Calculated properties

When BaO6Br2 (space group C2/c) is calculated with PBE0, the calculated electronic band gap is 6.95 eV.
We ran DFT (PBEsol) on trigonal ordered In0.5Sc0.5N (space group P3m1) and found that its atomic volume is 13.9 Å³/atom.